Simulation summary

crystal	case	theory	remark	transition-state energy relative to that on the clean surface, both referenced to the gas phase [eV]
C₂H₂* → 2 CH* on N-precovered Rh(111) (4.0 N/nm²)	1.01 nm² cell	r2SCAN+rVV10//rev-vdW-DF2	the same calculation in rev-vdW-DF2 missed its lab check on clean surfaces' barriers; the saddle has no imaginary mode on a rigid slab; DFT didn't follow the whole path; the slab's lower magnetic state isn't used; the clean surface's value is doubtful	0.31
reaction Ru(dmbd)(CO)3* + O* → Ru(dmbd)(CO)2* + CO2* on Ru(0001) precovered with 5.0 O per nm²	1.59 nm² cell, dmbd: 2,3-dimethylbutadiene	optB88-vdW//rev-vdW-DF2	the same calculation in rev-vdW-DF2 missed its lab check on clean surfaces' barriers; only an estimate, as no saddle converged; the clean surface's cell may differ in width; the clean surface's value is doubtful	1.38
Co(CO)₃(NO)(ads) → Co(CO)₃(ads) + NO(ads) on CoSi₂(111) (Si termination, Si precoverage 16.1 nm⁻²)	1.12 nm² cell	optB88-vdW//rev-vdW-DF2	the same calculation in rev-vdW-DF2 missed its lab check on clean surfaces' barriers; the clean surface's value is doubtful; it binds differently on the clean surface	0.12
elementary step IrF* → Ir* + F* on Ir(111) in the presence of 16.5 preadsorbed Si* per nm²	1.03 nm² cell	r2SCAN+rVV10//rev-vdW-DF2	the same calculation in rev-vdW-DF2 missed its lab check on clean surfaces' barriers; the layer has a lower arrangement that the search missed; the barrier may be far too high, as the path may not begin at the reactant's lowest pose; the surface itself rearranges; counts from the reactant's rearranged layer; the top may be too high, as its layer is in a higher form than the reactant's; the layer is metastable	-2.65
reaction MoH2Cp2* → MoHCp2* + H* on Mo(110) precovered with 1.7 (Cp) per nm²	1.75 nm² cell	RPBE//rev-vdW-DF2	the clean surface's value is doubtful	0.95
the reaction OH* → H* + O* on Si-terminated tetragonal MoSi2(112) precovered with 12.1 O per nm²	1.24 nm² cell	r2SCAN+rVV10//rev-vdW-DF2	the same calculation in rev-vdW-DF2 missed its lab check on clean surfaces' barriers; the layer has a lower arrangement that the search missed; the barrier may be too high, as the path starts above the reactants' lowest state; the surface itself rearranges; may include a further rebuilding of the surface	-0.22
reaction Si2Cl6* → 2 SiCl3* on Ni/Si-terminated NiSi(111) precovered with 2.6 Si per nm²	1.16 nm² cell	rev-vdW-DF2	this method missed its lab check on clean surfaces' barriers; only an estimate, as no saddle converged; the clean surface's value is doubtful; it binds differently on the clean surface	0.45
reaction Ni(CH2CHCH2)(Cp)* → Ni(CH2CHCH2)* + (Cp)* on Al/Ni-terminated NiAl(110) precovered with 12.8 Al per nm²	0.94 nm² cell	optB88-vdW//rev-vdW-DF2	the same calculation in rev-vdW-DF2 missed its lab check on clean surfaces' barriers; DFT didn't follow the whole path; it binds differently on the clean surface; the clean surface's value is doubtful	-1.02
reaction N2* → 2 N* on Co/Si-terminated CoSi(100) precovered with 15.4 Si per nm²	1.17 nm² cell	optB88-vdW//rev-vdW-DF2	the same calculation in rev-vdW-DF2 missed its lab check on clean surfaces' barriers; the surface itself rearranges; it binds differently on the clean surface	-1.02
the reaction Ni(CH2CHCH2)(Cp)* → Ni(cyclo[CCHCHCHCH])(CH2CHCH2)* + H* on Si-terminated NiSi2(111) precovered with 5.2 I per nm²	1.15 nm² cell	RPBE//rev-vdW-DF2	the surface itself rearranges; DFT didn't follow the whole path; it binds differently on the clean surface	2.95
reaction HCl* → Cl* + H* on Al-terminated θ-CuAl2(001) precovered with 9.6 Cl per nm²	1.46 nm² cell	r2SCAN+rVV10//rev-vdW-DF2	the same calculation in rev-vdW-DF2 missed its lab check on clean surfaces' barriers; the layer has a lower arrangement that the search missed; the surface itself rearranges; may include a further rebuilding of the surface; the clean surface's value is doubtful	0.33
the reaction Ti(C6H6)2* → Ti(C6H6)* + C6H6* on Si-terminated C54-TiSi2(111) precovered with 17.6 Si per nm²	1.82 nm² cell	r2SCAN+rVV10//rev-vdW-DF2	the same calculation in rev-vdW-DF2 missed its lab check on clean surfaces' barriers; the layer is metastable; DFT didn't follow the whole path; the clean surface's cell may differ in width; the clean surface's value is doubtful	-0.32